First-principles data

Q: What does HSE06 on r2SCAN geometries give for an H atom (neighbours Ga at 1.58 Å (which has 4 O); nearest O at 2.60 and 2.62 Å) at an O vacancy with one H 2.1 Å away (charge 0; as H on metal; the missing O was bonded to 3 Ga; the metals nearest to the vacant site are Ga at 1.7 Å, Ga at 2.2 Å, Ga at 2.4 Å, Ga at 3.2 Å and Ga at 3.4 Å) in amorphous indium-gallium oxide (1:5 In:Ga) (remark: not checked against measurements; a learned potential made the glass; this form is never the stable one in HSE06)?
A: The isotropic ¹H hyperfine coupling is 31.3 MHz, the principal ¹H hyperfine value (smallest in size) is 28.2 MHz, the principal ¹H hyperfine value (middle in size) is 29.0 MHz and the principal ¹H hyperfine value (largest in size) is 36.8 MHz.

Q: What does LAK on r2SCAN geometries give for an H atom (neighbours Zn at 1.75 Å (which has 5 O), Zn at 1.77 Å (4 O); nearest O at 2.44 and 2.54 Å) at an O vacancy with one H 2.0 Å away (charge 0; as H on metal; the missing O was bonded to 2 In and 2 Zn; the metals nearest to the vacant site are Zn at 1.9 Å, In at 2.0 Å, In at 2.2 Å, Zn at 3.0 Å and Zn at 3.3 Å) in amorphous indium-zinc oxide (1:2 In:Zn) (remark: not checked against measurements; a learned potential made the glass; it may ionize in a larger cell; this form is never the stable one in HSE06)?
A: The isotropic ¹H hyperfine coupling is 112 MHz, the principal ¹H hyperfine value (smallest in size) is 110 MHz, the principal ¹H hyperfine value (middle in size) is 111 MHz and the principal ¹H hyperfine value (largest in size) is 115 MHz.

Task: estimate the HSE06 on r2SCAN geometries result for an H atom (neighbours Ga at 1.55 Å (which has 3 O); nearest O at 2.69 and 2.71 Å) at an O vacancy holding one H (charge 0; as H on metal; the missing O was bonded to 2 In and 1 Ga; nearest metals Ga at 2.0 Å, In at 2.3 Å, In at 2.9 Å, Ga at 3.0 Å and In at 3.5 Å) in a-InGaZnO4 (low density, 5.24 g/cc) (remark: not checked against measurements; a learned potential made the glass; it may ionize in a larger cell; this form is never the stable one in HSE06).
Answer: isotropic ¹H hyperfine coupling 7.6 MHz, principal ¹H hyperfine value (smallest in size) 6.8 MHz, principal ¹H hyperfine value (middle in size) 7.0 MHz and principal ¹H hyperfine value (largest in size) 9.1 MHz

Task: estimate the LAK on r2SCAN geometries result for an H atom (neighbours Ga at 1.79 Å (which has 3 O), In at 1.92 Å (4 O); nearest O at 2.75 and 2.82 Å) at an O vacancy holding one H (charge 0; as H on metal; the missing O was bonded to 1 In, 1 Ga and 1 Zn; nearest metals In at 2.0 Å, Zn at 2.2 Å, Ga at 2.4 Å, Zn at 3.1 Å and Zn at 3.2 Å) in amorphous 1:1:2 indium-gallium-zinc oxide (remark: not checked against measurements; a learned potential made the glass; it may ionize in a larger cell; this form is never the stable one in HSE06).
Answer: isotropic ¹H hyperfine coupling 0.9 MHz, principal ¹H hyperfine value (smallest in size) -8.0 MHz, principal ¹H hyperfine value (middle in size) -9.3 MHz and principal ¹H hyperfine value (largest in size) 19.9 MHz

Task: estimate the r2SCAN result for an H atom (neighbours Zn at 1.66 Å (which has 4 O), Zn at 1.91 Å (4 O), In at 2.35 Å (4 O); nearest O at 2.60 and 2.82 Å) at an O vacancy holding one H (charge 0; as H on metal; the missing O was bonded to 2 In and 1 Zn; nearest metals In at 2.1 Å, In at 2.2 Å, Zn at 2.8 Å, In at 3.5 Å and Zn at 3.7 Å) in amorphous indium-zinc oxide (2:1 In:Zn) (remark: not checked against measurements; a learned potential made the glass; it may ionize in a larger cell; this form is never the stable one in HSE06).
Answer: isotropic ¹H hyperfine coupling 36.3 MHz, principal ¹H hyperfine value (smallest in size) 34.2 MHz, principal ¹H hyperfine value (middle in size) 34.9 MHz and principal ¹H hyperfine value (largest in size) 39.8 MHz

Task: estimate the HSE06 on r2SCAN geometries result for an H atom (neighbours Ga at 1.56 Å (which has 3 O); nearest O at 2.51 and 2.71 Å) at an O vacancy holding one H (charge 0; as H on metal; the missing O was bonded to 3 Ga; nearest metals Ga at 1.7 Å, Ga at 2.5 Å, Ga at 2.7 Å, Ga at 3.2 Å and Ga at 3.7 Å) in amorphous Ga2O3 (remark: not checked against measurements; a learned potential made the glass; this form is never the stable one in HSE06).
Answer: isotropic ¹H hyperfine coupling 15.5 MHz, principal ¹H hyperfine value (smallest in size) 12.9 MHz, principal ¹H hyperfine value (middle in size) 13.3 MHz and principal ¹H hyperfine value (largest in size) 20.4 MHz

Task: estimate the r2SCAN result for an H atom (neighbours In at 1.77 Å (which has 4 O), In at 1.91 Å (5 O); nearest O at 2.34 and 2.67 Å) at an O vacancy with one H 3.4 Å away (charge 0; as H on metal; the missing O was bonded to 3 In and 1 Ga; the metals nearest to the vacant site are In at 1.6 Å, Ga at 2.2 Å, In at 2.3 Å, In at 3.3 Å and Ga at 3.6 Å) in amorphous indium-gallium oxide (1:1 In:Ga) (remark: not checked against measurements; a learned potential made the glass; this form is never the stable one in HSE06).
Answer: isotropic ¹H hyperfine coupling 14.6 MHz, principal ¹H hyperfine value (smallest in size) 13.1 MHz, principal ¹H hyperfine value (middle in size) 13.7 MHz and principal ¹H hyperfine value (largest in size) 16.9 MHz

Q: What does LAK on r2SCAN geometries give for an H atom (neighbours Ga at 1.70 Å (which has 4 O), In at 1.83 Å (4 O); nearest O at 2.25 and 2.50 Å) at an O vacancy with one H 2.4 Å away (charge 0; as H on metal; the missing O was bonded to 2 In and 1 Ga; the metals nearest to the vacant site are Ga at 1.7 Å, In at 2.0 Å, In at 2.6 Å, In at 3.1 Å and Ga at 3.5 Å) in amorphous indium-gallium oxide (1:2 In:Ga) (remark: not checked against measurements; a learned potential made the glass; this form is never the stable one in HSE06)?
A: The isotropic ¹H hyperfine coupling is 22 MHz, the principal ¹H hyperfine value (smallest in size) is 20.2 MHz, the principal ¹H hyperfine value (middle in size) is 20.6 MHz and the principal ¹H hyperfine value (largest in size) is 25.0 MHz.